According to r2SCAN+rVV10, CH<sub>3</sub> on the fully Si–H terminated Si(111) surface (intact molecule, surface coverage 0.87 nm^-2) (remark: at best metastable, as a reacted form is lower in r2SCAN+rVV10; a bond of the surface opens) has a ΔE<sub>vac</sub> on adsorption of -0.16 eV and a modulus of the adsorbate's Hirshfeld-projected spin magnetic moment of 0.04 μ_B.
At the ωB97M-V//ωB97X-D3(BJ) level, the gas-phase dissociation Si(GeH3)(NMe2)3⁺ → Si(NMe2)3⁺ + GeH3 (remark: not checked against measurements) shows an energy of dissociation at 0 K of 0.61 eV.
According to r²SCAN, a substitutional beryllium impurity at the carbon site (Be<sub>C</sub>) in 4H-silicon carbide (4H polytype, charge -1, C1 but nearly C3v symmetry, local vibrational mode: the only one, in a phonon gap) has a mode kinetic energy fraction on the defect Be of 0.20, a modal KE fraction (nearby C, maximum of 3 values) of 0.12, a kinetic energy fraction of the mode localized on a Si neighbor at 2.00 Å from the defect Be of 0.09, a squared amplitude of the normalised mass-weighted eigenvector on a nearby C atom (2nd largest value among 3 such atoms) of 0.09, a kinetic energy fraction of the mode localized on a Si neighbor at 2.01 Å from the defect Be of 0.07 and a modal KE fraction (nearby C, 3rd highest value of 3) of 0.07.
According to GGA-PBEsol, the band of the symmetric C-H stretch of CH3 bonded to C (mixed with the symmetric C-H stretch of CH2 bonded to C and O; one mode per cell) at the reacting site after the step O-H* + SiMe3(OEt) → O-SiMe2(OEt)* + CH4 on amorphous SiO2 with 4.1 OH per nm² (1.5 nm² cell) (remark: such values missed their lab check in r2SCAN+rVV10; one small patch, and a learned potential made the glass; the product may have lower forms) has a harmonic normal-mode frequency of 2958 1/cm.
At the r2SCAN on r2SCAN+rVV10 geometries level, the adsorbed product of the step TiCl4 → TiCl3* + Cl* on bare Pd(111) surface (areal coverage of 0.95 per square nanometer) (remark: the product may have lower forms) shows a work function (WF) of the surface with the adsorbed species of 5.42 eV.
At the TASK on r2SCAN geometries level, anatase TiO<sub>2</sub> (I41/amd) doped with W on 6.25% of the Ti sites (1.8×10²¹ cm⁻³) (neutral dopants on a regular lattice, r2SCAN cell of the dopant-free crystal, SOC off) (remark: the same calculation in HSE06 missed its lab check) shows a theoretical bandgap shift upon doping, measured between the host-like band edges of 0.024 eV.
At the r²SCAN level, LiNbO<sub>3</sub> (LN) (R3c, No. 161) (LiNbO<sub>3</sub>-type, equibiaxial tensile strain in the (11-20) plane, relaxed along the plane normal) (remark: past the first instability in r2SCAN) shows a Li-O bond length (most elongated bond) under a biaxial strain of 16% of 3.449 angstrom.
At the r²SCAN level, an In atom (bonded to 5 O; 3.64 Å from the defect) at an O vacancy (charge +2; the missing O was bonded to 4 In; nearest metals In at 2.4 Å, In at 2.4 Å, In at 2.6 Å, In at 2.7 Å and In at 3.6 Å) in amorphous In-Zn-O with In:Zn = 5:1 (remark: not checked against measurements; a learned potential made the glass; without the cell's charged background, about 0.2 eV higher per unit of positive charge; with the core hole its sign may differ) shows an initial-state indium 1s core-electron binding energy minus its mean value in the film without defects of 0.48 eV and a change in the atom's initial-state In 1s binding energy on introducing the defect of -0.05 eV.
At the TASK level, interstitial-type O defect near the interface of a monoclinic HfO<sub>2</sub>(001) layer on non-crystalline SiO<sub>2</sub> (6.3 Å into the monoclinic HfO2 from interface 1, bonded to 3 Hf + 1 O at charge +2, bonded to 3 Hf at charge -2) (remark: one site in one model; a metastable level in HSE06; the defect moves or rebonds away from this site; its depth differs with its charge; the same calculation in HSE06 missed its lab check) shows an ε(-1/-2) − E<sub>VBM</sub> (monoclinic HfO<sub>2</sub>) of 1.29 eV.
According to optB88-vdW//rev-vdW-DF2, Co(CO)<sub>3</sub>(NO)_ad on the CoAl(110) facet terminated by both Al and Co and already bearing CH<sub>3</sub> at a surface density of 4.4 nm⁻² (cell cross-section 0.91 nm^2) (remark: the same calculation in rev-vdW-DF2 missed its lab check on clean surfaces; the layer rearranges into a higher form than its reference, and a lower one may exist; an adsorbed state may be short-lived) has a change in adsorption energy relative to the clean surface (positive = weaker binding) of 0.23 eV.
At the optB88-vdW//rev-vdW-DF2 level, the reaction Si3H8* → SiH3SiHSiH3* + H* on Ni/Si-terminated NiSi(111) precovered with 8.6 CO per nm² (1.16 nm² cell) (remark: not checked against measurements; the surface itself rearranges; the layer rearranges into a higher form than its reference, and a lower one may exist) shows a ΔE of reaction with adsorbates at infinite separation of 0.29 eV.
According to GGA-PBEsol, ordered Ni-for-Cu substitution (1 per 16 Cu sites) in Cu (copper) (Fm-3m, No. 225) (Cu<sub>15</sub>Ni, no net charge, symmetry Im-3m, stretched along [110], other stresses zero) has a true stress σ at a tensile strain of 10% of 5.38 GPa.
At the PBEsol at r2SCAN's lattice level, a hafnium–silicon defect pair (Hf<sub>Ge</sub>–Si<sub>Ge</sub>) in alpha-quartz germania (charge 0, C1 symmetry, local vibrational mode: the highest of 9) (remark: its lab check passed, but had no case like this; may lie within the host's longitudinal optical band) shows a mode frequency (harmonic) of 1016 1/cm.
According to HSE, a calcium–vacancy defect pair (Ca<sub>Al</sub>–V<sub>N</sub>) in wurtzite aluminum nitride (charge +1, spin 1/2, about Cs symmetry, nucleus: Al with 3 N at 1.82 to 1.85 Å, with the most spin, mean of 2 alike) (remark: the isotropic part lacks core polarization) has an aluminum-27 A-tensor principal value closest to zero of 67.9 MHz, an intermediate-magnitude principal component of A(²⁷Al) of 68.4 MHz and a largest-magnitude principal component of A(²⁷Al) of 117 MHz.
According to PBEsol ΔSCF on r2SCAN+rVV10 geometries, a C atom (in C4H13N2Si; bonded to 3 H and N; 2.2 Å above the adsorbate-free surface's top heavy atom) of the adsorbed product of the step O-H* + SiH(NMe2)3 → O-SiH(NMe2)2* + HNMe2 on hydroxylated (001) surface of anatase TiO<sub>2</sub> with 4.7 terminal OH groups per nm² (areal coverage of 0.78 per square nanometer) (remark: not checked against measurements; the real surface's full reconstruction is left out; the product may have lower forms) has a shift in carbon 1s binding energy from that of carbon bonded to 3 H and N in tris(dimethylamino)silane vapour of -0.40 eV.
At the rev-vdW-DF2 level, Al(CH<sub>3</sub>)<sub>2</sub>BrCl on Al-terminated D0₂₃-ZrAl<sub>3</sub>(110) (remark: this method missed its lab check) shows a formation energy E<sub>f</sub> with respect to solid aluminum and gaseous HBr, CH<sub>4</sub>, HCl and H<sub>2</sub> of -2.76 eV.
At the r²SCAN level, Cr migration by the vacancy mechanism in NiAl (Pm-3m) (on Ni's site, paired with a vacancy of Ni) shows a Bader charge of Cr in the lowest-energy configuration of -0.27 e, a μ(Cr) in the lowest-energy state of 2.94 μ_B, a relaxation volume Ω<sub>rel</sub> of the lowest-energy state of 2.4 Å^3, a minimum Cr-Al distance in the ground state of 2.56 angstrom and a minimum Cr-Ni distance in the ground state of 2.80 angstrom.
According to r2SCAN on r2SCAN+rVV10 geometries, a C atom (in C9H15Pt; bonded to 2 H and C, and to Pt of the surface) of the adsorbed product of the step Pt(MeCp)Me3 → C9H15Pt* + H* (Pt(MeCp)Me3 dissociates at a C-H bond of the ring's methyl) on bare Pt(111) surface (areal coverage of 0.94 per square nanometer) (remark: the program warned about the relaxation's electronic state; the product may have lower forms) has a C Bader charge (ground state) of -0.01 e, a Bader charge of C with the core hole (hole charge included) of -1.07 e and an extra electrons in the adsorbate's Bader volumes with the core hole relative to the ground state (overestimate of charge transfer) of 0.84.
According to r2SCAN+rVV10, the band of the bend of CH bonded to two C (mixed with the C-C stretch of CH bonded to two C; bend of CH bonded to two C and Ru; the 3rd highest in wavenumber of 6 such; one mode per cell) at the reacting site after the step RuCp2 → Ru(C5H5)* + C5H5* on pristine Al(111) (supercell cross-section 1.1 nm²) (remark: the product may have lower forms) has a proportion of the band due to the named motion of 52 %.
According to HSE, the •Ga≡N3 defect near the HfO<sub>2</sub>/GaN(0001) interface (0.7 Å into the GaN from interface 1, the Ga face, (0001), of GaN against HfO2, total charge 0, reaction: Ga-H + H′2 → Ga-H′ + HH′) (remark: one path at one site in one model; not checked against measurements) has an activation barrier in the forward direction of 1.48 eV, an energy of the transition state relative to the final state of 1.48 eV and an energy of the final state relative to the initial state of 0.00 eV.
According to r²SCAN, a Si vacancy with added 2 H near the interface of Si2N2O on Si(001) (3.5 Å into the Si from interface 1) (remark: one site in one model; a broken-symmetry spin state; includes a wider rearrangement of the stack; not checked against measurements) has a −ΔE for the capture of 2 free H atoms, with q = 0 before and after capture of 6.92 eV.
According to binary-encounter-Bethe (BEB) theory on G0W0 levels//ωB97X-D3(BJ), gaseous HfF2(NH3) (name: amminedifluorohafnium) (remark: not checked against measurements; the spin-orbit correction may lower a closed shell slightly too much) has a total electron-impact ionization cross section at 50 eV of 10.5 Å², a total electron-impact ionization cross section at 70 eV of 11.1 Å², a total electron-impact ionization cross section at 100 eV of 10.9 Å², a total electron-impact ionization cross section at 200 eV of 8.94 Å², a total electron-impact ionization cross section at 500 eV of 5.47 Å² and a total electron-impact ionization cross section at 1000 eV of 3.38 Å².
According to HSE06 ΔSCF on r2SCAN+rVV10 geometries, a Si atom (in Br3Si; bonded to 3 Br, and to O of the surface) of reacted SiBr4 (split into Br3Si (on Hf and O) and Br (on Hf)) on clean (-111) face of HfO<sub>2</sub> in the monoclinic phase (areal coverage of 0.76 per square nanometer) (remark: not checked against measurements; other products may be lower) has a Si 2p3/2 binding energy shift relative to Si bonded to 4 Br in gas-phase SiBr<sub>4</sub> of -0.92 eV.
At the r²SCAN level, Re dissolved in ZrN (zirconium mononitride) (Fm-3m, No. 225) (rich limits from the elemental reference phases or the onset of spontaneous vacancy formation, neglecting secondary compound phases) (remark: not checked against measurements) shows an activation energy for interstitial diffusion at equilibrium under Zr-rich conditions, referenced to the most stable site of 6.65 eV and an activation energy for interstitial diffusion at equilibrium under N-rich conditions, referenced to the most stable site of 8.87 eV.
At the rev-vdW-DF2 level, SiH3SiH2 adsorbed on Mo(110) precovered with 2.3 acac per nm² (1.75 nm² cell, acac: acetylacetonate) (remark: this method missed its lab check on clean surfaces; an adsorbed state may be short-lived; the layer has a lower arrangement that the search missed) shows a formation energy relative to SiH<sub>4</sub>(g) and H<sub>2</sub>(g) of -2.05 eV.
According to r2SCAN molecular dynamics, the recoil ejection of F from the surface of initially bare diamond(100), with symmetric dimers (2×1), then modified (added F: 2.0 per nm²) (outermost F atom with 1 F-C bond to the surface, recoil along the outward surface normal, 1.01 nm² cell, 0 K) (remark: this method missed its lab check on differences between elements' cohesive energies; from the kinematics of one elastic head-on hit from behind, so not a sputtering threshold) has a He ion energy at which the maximum energy transfer equals the threshold recoil energy of 9.63 eV, a Ne ion energy at which the maximum energy transfer equals the threshold recoil energy of 5.54 eV, an Ar ion energy at which the maximum energy transfer equals the threshold recoil energy of 6.34 eV, a Kr ion energy at which the maximum energy transfer equals the threshold recoil energy of 9.19 eV, a Xe ion energy at which the maximum energy transfer equals the threshold recoil energy of 12.5 eV and a minimum incident electron energy to transfer the threshold recoil energy of 45.9 keV.
At the HSE level, a substitutional iron impurity at the aluminum site (Fe<sub>Al</sub>) in cubic aluminium phosphide (uncharged, 5 unpaired e⁻) shows an on-site IFC of Fe (isotropic) of 9.8 eV/Å².
At the PBE0-D3(BJ)/SMD//B3LYP-D4 level, the Ge–Si bond-breaking reaction of water with GeH<sub>2</sub>(SiH<sub>3</sub>)-SiH<sub>3</sub> (a cluster mimicking SiGe) promoted by aqueous ethane-1,2-diamine (3 additional explicit water molecules, 1 M etchant, direct pathway without adduct formation) (remark: this method missed its lab check) shows a Gibbs free energy of association of the separated reactants into the reactant complex at 25 °C of 22.8 kJ mol⁻¹.
According to DD-PBE0 on HSE06 geometries, Ag on Ga's site in zinc-blende GaAs (F-43m) (charge -1, spin 1/2, about C1 symmetry, nucleus: As with 3 Ga at 2.40 to 2.43 Å and 1 Ag at 2.51 Å, 4.09 Å from the atom with the most spin) (remark: sensitive to the k-mesh) has a C<sub>Q</sub>(⁷⁵As) of -77.0 MHz and a Voronoi atomic spin population ρ of 0.052 electrons.
According to r2SCAN+rVV10, the reaction Si-O + HBr → Si-Br + H-O of one molecule with one Si-O bond in Si<sub>4</sub>O<sub>5</sub>N<sub>2</sub> in non-crystalline form (attack on Si bonded to 3 O and 1 N, cleaving one typical 1.61 Å bond to O that bridges 2 Si at 149°) (remark: barely checked against measurements; a learned potential made the glass; probably about 0.2 eV too low, to judge by coupled cluster on molecules; the attacked bond doesn't fully break) has an E(TS) − E(free molecule) − E(empty glass) of 2.16 eV and a transition-state energy above the molecule's lowest state beside the bond of 0.66 eV.
At the r²SCAN level, an O atom (neighbours Ga at 1.89 Å (which has 4 O), Ga at 1.93 Å (4 O), Ga at 1.94 Å (4 O); 2.22 Å from the defect) at an O vacancy (charge +2; the missing O was bonded to 3 Ga; nearest metals Ga at 2.2 Å, Ga at 2.3 Å, Ga at 2.4 Å, Ga at 2.9 Å and Ga at 3.3 Å) in amorphous Ga-Zn-O with Ga:Zn = 5:1 (remark: such values missed their lab check; a learned potential made the glass) shows a ¹⁷O quadrupolar coupling constant C_Q of 7.20 MHz and an asymmetry parameter of the nuclear quadrupole interaction of 0.19.
According to rev-vdW-DF2//r2SCAN+rVV10, the etch reaction AlF3(s) + 2 PEt3(g) → AlF3(PEt3)2(g) of AlF<sub>3</sub> in its bulk form (R-3c) (remark: only r2SCAN+rVV10 has a lab check's verdict) has an energy change of the overall reaction per etched atom of 0.65 eV.